formula & space group & functional & result \\
\hline
Au5 Mn3 & #12 & DFT-r2SCAN & average atomic basin volume of manganese from Bader analysis 11.3 Å^3; average atomic basin volume of gold from Bader analysis 20.1 Å^3 \\
Ni1 Zn2 Zr6 & #189 & DFT-r2SCAN & average atomic basin volume of zirconium from Bader analysis 18.8 Å^3; average atomic basin volume of nickel from Bader analysis 20.6 Å^3; average atomic basin volume of zinc from Bader analysis 22.3 Å^3 \\
C$_{14}$H$_{10}$N$_{4}$O$_{6}$S & #2 & r2SCAN+rVV10 & average atomic basin volume of carbon from Bader analysis 9.7 Å^3; average atomic basin volume of hydrogen from Bader analysis 5.8 Å^3; average atomic basin volume of oxygen from Bader analysis 15.9 Å^3; average atomic basin volume of nitrogen from Bader analysis 7.6 Å^3; average atomic basin volume of sulfur from Bader analysis 25.4 Å^3 \\
Cs1 Rb1 Te3 Zr1 & #15 & r2SCAN+rVV10 & average atomic basin volume of cesium from Bader analysis 43.2 Å^3; average atomic basin volume of rubidium from Bader analysis 30.5 Å^3; average atomic basin volume of zirconium from Bader analysis 16.9 Å^3; average atomic basin volume of tellurium from Bader analysis 54.1 Å^3 \\
In3 Pt7 & #12 & DFT-r2SCAN & average atomic basin volume of platinum from Bader analysis 17.9 Å^3; average atomic basin volume of indium from Bader analysis 13.3 Å^3 \\
Ag2 Cu2 Pd5 & #2 & DFT-r2SCAN & average atomic basin volume of palladium from Bader analysis 15.7 Å^3; average atomic basin volume of copper from Bader analysis 11.8 Å^3; average atomic basin volume of silver from Bader analysis 15.2 Å^3 \\
Pt2 Rh5 Ru1 & #139 & DFT-r2SCAN & average atomic basin volume of ruthenium from Bader analysis 13.3 Å^3; average atomic basin volume of rhodium from Bader analysis 13.6 Å^3; average atomic basin volume of platinum from Bader analysis 15.8 Å^3 \\
Tl2CeSe2Cl2 & I4/mmm & r2SCAN+rVV10 & average atomic basin volume of thallium from Bader analysis 34.7 Å^3; average atomic basin volume of cerium from Bader analysis 18.4 Å^3; average atomic basin volume of selenium from Bader analysis 33.7 Å^3; average atomic basin volume of chlorine from Bader analysis 36.7 Å^3 \\
As2 Li4 O7 & #2 & DFT-r2SCAN & average atomic basin volume of lithium from Bader analysis 3.1 Å^3; average atomic basin volume of arsenic from Bader analysis 7.7 Å^3; average atomic basin volume of oxygen from Bader analysis 17.6 Å^3 \\
Cs2 F8 U1 & #44 & DFT-r2SCAN & average atomic basin volume of cesium from Bader analysis 36.5 Å^3; average atomic basin volume of uranium from Bader analysis 13.0 Å^3; average atomic basin volume of fluorine from Bader analysis 15.9 Å^3 \\
Cu$_{2}$FeO$_{2}$(BO$_{3}$) ludwigite & - & r2SCAN+U & average atomic basin volume of copper from Bader analysis 9.4 Å^3; average atomic basin volume of iron from Bader analysis 7.6 Å^3; average atomic basin volume of boron from Bader analysis 1.5 Å^3; average atomic basin volume of oxygen from Bader analysis 12.1 Å^3 \\
Ba2 Hg3 O14 Pd7 & #12 & DFT-r2SCAN & average atomic basin volume of barium from Bader analysis 23.5 Å^3; average atomic basin volume of mercury from Bader analysis 19.9 Å^3; average atomic basin volume of palladium from Bader analysis 13.1 Å^3; average atomic basin volume of oxygen from Bader analysis 11.9 Å^3 \\
Ba1 Ge2 In2 Sr1 & #164 & DFT-r2SCAN & average atomic basin volume of barium from Bader analysis 30.7 Å^3; average atomic basin volume of strontium from Bader analysis 20.9 Å^3; average atomic basin volume of indium from Bader analysis 31.2 Å^3; average atomic basin volume of germanium from Bader analysis 33.5 Å^3 \\
AgIn3As2Te2 & P-4m2 & r2SCAN+rVV10 & average atomic basin volume of silver from Bader analysis 25.0 Å^3; average atomic basin volume of indium from Bader analysis 24.0 Å^3; average atomic basin volume of arsenic from Bader analysis 33.4 Å^3; average atomic basin volume of tellurium from Bader analysis 40.7 Å^3 \\
Cu1 Se8 Zr4 & #216 & DFT-r2SCAN & average atomic basin volume of copper from Bader analysis 15.4 Å^3; average atomic basin volume of zirconium from Bader analysis 13.7 Å^3; average atomic basin volume of selenium from Bader analysis 31.5 Å^3 \\
TaNb5W6 & Immm & DFT-r2SCAN & average atomic basin volume of tantalum from Bader analysis 15.0 Å^3; average atomic basin volume of niobium from Bader analysis 14.2 Å^3; average atomic basin volume of tungsten from Bader analysis 19.2 Å^3 \\